DFT (r2SCAN) run on tantalum disilicide in #180, bound B–vacancy pair, with the vacancy on the Ta site,, B in 4-fold Si coordination (remark: not checked against measurements) finished: Eb of interstitial B to the vacancy (no ZPE, Eb > 0 for attraction) = 0.70 eV, interstitial B–vacancy binding energy including zero-point energy (positive = attractive) = 0.70 eV
HSE06 on r2SCAN geometries run on H/Si(111) (initially one H atop each surface Si) with 1.7 × 10¹⁴ cm⁻² of added HF, recoil ejection of Si(SiH)F2 from the surface, Si(SiH)F2 recoiling as a unit along the outward normal, bound to the surface by 3 Si–Si bonds, its Si initially 2.98 Å below the uppermost atom, 1.15 nm² supercell at 0 K (remark: the same calculation in r2SCAN missed its lab check on differences between elements' cohesive energies) finished: frozen-geometry removal energy E_rem of neutral Si(SiH)F2 = 7.18 eV
r2SCAN+rVV10 run on Ge-capped Si(001)-(2×1) surface, otherwise clean, reaction C3H7* → H* + C3H6(g) (β-hydride elimination; the group's β H atom goes to a surface Ge atom that is two bonds from its site) at the two atoms of one dimer (Ge-C3H7 and Ge-H), 2.36 nm² supercell (remark: a state with two lone dangling bonds may have a lower, spin-polarized form) finished: zero-point correction to ΔE_rxn to the separated products = -0.16 eV
hybrid DFT (HSE06) run on alpha-quartz SiO2 in P3221, As on Si's site next to Sn on Si's site, charge 0, spin 1/2, about C1 symmetry, nucleus: O with 1 Si at 1.63 Å and 1 As at 1.83 Å, 1.83 Å from the atom with the most spin (remark: this charge is never the stable one) finished: ¹⁷O HFC principal value Aii (lowest in magnitude) = -100 MHz, ¹⁷O A-tensor eigenvalue of intermediate magnitude = -100 MHz, largest-magnitude principal value of the ¹⁷O hyperfine tensor = -213 MHz, core-polarization contribution to the ¹⁷O isotropic hyperfine coupling constant = 29.6 MHz
DFT (r2SCAN) run on WSi2 in I4/mmm, Sc migration by the vacancy mechanism, on W's site, paired with a vacancy of W finished: net atomic charge of Sc from Bader analysis, lowest-energy state = 1.33 e, local magnetic moment on Sc in the most stable configuration = 0 Bohr magnetons, relaxation volume Ω_rel of the lowest-energy state = 3.3 Å³, closest Sc-Si contact in the lowest-energy structure = 2.62 angstrom, closest Sc-W contact in the lowest-energy structure = 3.20 angstrom
hybrid DFT (HSE06) run on α-Al2O3 in R-3c, Cl on O's site next to Y on Al's site, in its lowest form at each charge (remark: the supercell may bias an open shell's anisotropy; not checked against measurements) finished: minimum principal component of the elastic dipole tensor, charge state +2, Fermi level at the valence band maximum (positive for expansion) = 30.7 eV, intermediate principal value of the elastic dipole tensor (positive = expansive) for charge state +2, Fermi level at the VBM = 37.1 eV, highest elastic dipole principal value for the defect with charge +2, Fermi level at the top of the valence band (expansion positive) = 50.9 eV
DFT (r2SCAN) run on vanadium disilicide in #180, C40 structure, (0001)[-12-10] shear, all other stress components relaxed (remark: not checked against measurements) finished: engineering shear strain γ at the ideal shear strength = 20.1 %
binary-encounter-Bethe (BEB) theory on G0W0 levels//ωB97X-D3(BJ) run on gaseous S(OEt)2, name: diethoxosulfur (remark: not checked against measurements) finished: Maxwellian electron-impact ionization rate coefficient at Te = 2 eV = 4.6e-16 m³/s, Maxwellian electron-impact ionization rate coefficient at Te = 3 eV = 3.5e-15 m³/s, Maxwellian electron-impact ionization rate coefficient at Te = 5 eV = 2.3e-14 m³/s, Maxwellian electron-impact ionization rate coefficient at Te = 10 eV = 1.2e-13 m³/s
DFT (r2SCAN) run on rhodium metal in #225, cleavage along a (111) plane doped with Au at Rh sites, Au coverage 4.0 atoms nm⁻² or 1 per 4 primitive 1×1 cells, no net cell charge, cleavage through a 2.19 Å interlayer gap (remark: not checked against measurements; r2SCAN probably overstates the clean faces' magnetism) finished: ideal work of separation to form two relaxed surfaces = 3.84 J/m^2
DFT (r2SCAN) run on amorphous Ga-Zn mixed oxide with a molar Ga-to-Zn ratio of 5:1, O atom (bonded to 2 Ga and 1 Zn at 1.83 to 2.03 Å), defect-free, melt-quenched sample 3 (remark: such values missed their lab check; a learned potential made the glass) finished: nuclear quadrupole coupling constant C_Q of ¹⁷O = 5.71 MHz, EFG tensor asymmetry = 0.55
DFT-PBEsol run on Ni3Al in Pm-3m, antisite disorder, long-range order parameter 0.74, where 1 is ordered and 0 random, begun with parallel moments finished: d_min(Al–Al) = 2.55 angstrom, d_min(Al–Ni) = 2.33 angstrom, d_min(Ni–Ni) = 2.40 angstrom
optB88-vdW//rev-vdW-DF2 run on splitting of surface-bound SiH3Cl into surface-bound SiH3 and Cl on the Ni/Si-terminated (111) face of NiSi already carrying 2.6 PF3 adsorbates per square nanometer, surface cell area 1.16 nm² (remark: the same calculation in rev-vdW-DF2 missed its lab check on clean surfaces' barriers; any barrier to entering the layer is left out) finished: energy of the activated complex relative to the reactant in the gas phase = 0.16 eV
r2SCAN on HSE06 geometries run on hexagonal boron nitride, C–Be defect pair (CB–BeB), at the measured lattice, charge -1, spin 1/2, about Cs symmetry, nucleus: N with 1 C at 1.42 Å and 2 B at 1.44 to 1.48 Å, 1.42 Å from the atom with the most spin (remark: in a test radical the isotropic part was over 25% off the all-electron value) finished: ¹⁴N Fermi contact hyperfine constant = -6.63 MHz, ¹⁴N anisotropic hyperfine constant b (A∥ = a + 2b) = 0.52 MHz
HSE06 ΔSCF on r2SCAN geometries run on amorphous In-Zn mixed oxide with a molar In-to-Zn ratio of 1:1, Zn atom (with a share of the trapped electrons; neighbours O at 1.93, 2.03 and 2.15 Å; nearest metal In at 2.60 Å; 1.76 Å from the defect) at an O vacancy (charge 0; the missing O was bonded to 1 In and 2 Zn; nearest metals In at 1.2 Å, Zn at 1.8 Å, Zn at 1.8 Å, In at 3.4 Å and Zn at 3.5 Å) (remark: not checked against measurements; a learned potential made the glass) finished: zinc 2p core-level binding energy minus its mean value in the film without defects = 0.26 eV
G0W0@ωB97X-D3(BJ)//ωB97X-D3(BJ) run on gaseous Sn(NHMe)4, name: tetrakis(methylamido)tin (remark: not checked against measurements) finished: IE of occupied level 2, numbered from the top with degenerate levels merged = 8.9 eV, IE of occupied level 3, numbered from the top with degenerate levels merged = 9.7 eV, IE of occupied level 4, numbered from the top with degenerate levels merged = 11.2 eV, IE of occupied level 5, numbered from the top with degenerate levels merged = 12.0 eV, IE of occupied level 6, numbered from the top with degenerate levels merged = 13.3 eV, IE of occupied level 7, numbered from the top with degenerate levels merged = 13.7 eV
hybrid DFT (HSE06) run on aluminum nitride, vacancy–Sc defect pair (VAl–ScAl), charge -2, spin 1/2, about C1 symmetry, nucleus: Al with 4 N at 1.88 to 1.90 Å, 4.6 Å from the atom with the most spin (remark: the isotropic part lacks core polarization) finished: ²⁷Al principal hyperfine constant Aii (smallest in magnitude) = 4.26 MHz, aluminum-27 A-tensor principal value ranked second by magnitude = 4.30 MHz, largest-magnitude principal component of A(²⁷Al) = 7.46 MHz